First-principles data

Formula  Space group  Functional  Result
Ta7BiO19  #182  r²SCAN  powder d_eff 0.00 pm/V; maximum second-order NLO coefficient d for co-polarized fundamental and SH waves 0.00 pm/V
TaAg3Te2Se2  #35  r²SCAN  powder d_eff 6.60 pm/V; maximum second-order NLO coefficient d for co-polarized fundamental and SH waves 9.96 pm/V; Miller's rule coefficient Δ 0.053 pm/V
BaAu2F12  P-4m2  r²SCAN  powder d_eff 0.56 pm/V; maximum second-order NLO coefficient d for co-polarized fundamental and SH waves 0.77 pm/V; Miller's rule coefficient Δ 0.176 pm/V
CuBSe2  #33  r²SCAN  powder d_eff 7.31 pm/V; maximum second-order NLO coefficient d for co-polarized fundamental and SH waves 15.7 pm/V; Miller's rule coefficient Δ 0.016 pm/V
Lu4Ca3O9  #146  r²SCAN  powder d_eff 1.36 pm/V; maximum second-order NLO coefficient d for co-polarized fundamental and SH waves 1.97 pm/V; Miller's rule coefficient Δ 0.068 pm/V
Cs2CdV2O6Cl2  Cm  r²SCAN  powder d_eff 2.86 pm/V; maximum second-order NLO coefficient d for co-polarized fundamental and SH waves 4.39 pm/V; Miller's rule coefficient Δ 0.273 pm/V
YSrSi4N7  #186  r²SCAN  powder d_eff 2.98 pm/V; maximum second-order NLO coefficient d for co-polarized fundamental and SH waves 6.11 pm/V; Miller's rule coefficient Δ 0.058 pm/V
NbGaF6  #149  r²SCAN  powder d_eff 1.37 pm/V; maximum second-order NLO coefficient d for co-polarized fundamental and SH waves 1.98 pm/V; Miller's rule coefficient Δ 0.376 pm/V
4H-lead(II) iodide  #186  r²SCAN  powder d_eff 1.81 pm/V; maximum second-order NLO coefficient d for co-polarized fundamental and SH waves 2.35 pm/V; Miller's rule coefficient Δ 0.019 pm/V
Al3Si2O10H3  #2  r²SCAN  powder d_eff 0.00 pm/V; maximum second-order NLO coefficient d for co-polarized fundamental and SH waves 0.00 pm/V
KSr(CO3)F (potassium strontium carbonate fluoride)  #187  r²SCAN  powder d_eff 1.34 pm/V; maximum second-order NLO coefficient d for co-polarized fundamental and SH waves 1.95 pm/V; Miller's rule coefficient Δ 0.689 pm/V
defect chalcopyrite mercury indium selenide  -  r²SCAN  powder d_eff 54.0 pm/V; maximum second-order NLO coefficient d for co-polarized fundamental and SH waves 73.8 pm/V; Miller's rule coefficient Δ 0.179 pm/V
Al2Mg2BaN4  #8  r²SCAN  powder d_eff 5.86 pm/V; maximum second-order NLO coefficient d for co-polarized fundamental and SH waves 9.15 pm/V; Miller's rule coefficient Δ 0.081 pm/V
BaCa(CO3)2  P321  r²SCAN  powder d_eff 0.41 pm/V; maximum second-order NLO coefficient d for co-polarized fundamental and SH waves 0.60 pm/V; Miller's rule coefficient Δ 0.085 pm/V
Cd5(BO3)3F  Cm  r²SCAN  powder d_eff 1.99 pm/V; maximum second-order NLO coefficient d for co-polarized fundamental and SH waves 3.15 pm/V; Miller's rule coefficient Δ 0.140 pm/V
cinnabar (mercury sulfide)  #154  r²SCAN  powder d_eff 15.1 pm/V; maximum second-order NLO coefficient d for co-polarized fundamental and SH waves 21.8 pm/V; Miller's rule coefficient Δ 0.051 pm/V
ZrSc2CaO6  #146  r²SCAN  powder d_eff 1.95 pm/V; maximum second-order NLO coefficient d for co-polarized fundamental and SH waves 2.80 pm/V; Miller's rule coefficient Δ 0.061 pm/V
Ag2BaSiSeS3  #1  r²SCAN  powder d_eff 6.31 pm/V; maximum second-order NLO coefficient d for co-polarized fundamental and SH waves 10.4 pm/V; Miller's rule coefficient Δ 0.057 pm/V
C5H8LiNO4  #1  r²SCAN  powder d_eff 0.83 pm/V; maximum second-order NLO coefficient d for co-polarized fundamental and SH waves 1.50 pm/V; Miller's rule coefficient Δ 0.230 pm/V
Mg4P6N12Se  I-43m  r²SCAN  powder d_eff 2.25 pm/V; maximum second-order NLO coefficient d for co-polarized fundamental and SH waves 3.08 pm/V; refractive index 1.937; Miller's rule coefficient Δ 0.108 pm/V
Ag2BaGeS4  #121  r²SCAN  powder d_eff 7.52 pm/V; maximum second-order NLO coefficient d for co-polarized fundamental and SH waves 10.3 pm/V; Miller's rule coefficient Δ 0.060 pm/V
Y2Si3O3N4  #113  r²SCAN  powder d_eff 2.27 pm/V; maximum second-order NLO coefficient d for co-polarized fundamental and SH waves 3.10 pm/V; Miller's rule coefficient Δ 0.071 pm/V
RbAg3CdC6N6  #149  r²SCAN  powder d_eff 0.10 pm/V; maximum second-order NLO coefficient d for co-polarized fundamental and SH waves 0.14 pm/V; Miller's rule coefficient Δ 0.017 pm/V
tetragonal BTO  -  r²SCAN  powder d_eff 12.6 pm/V; maximum second-order NLO coefficient d for co-polarized fundamental and SH waves 15.1 pm/V; Miller's rule coefficient Δ 0.143 pm/V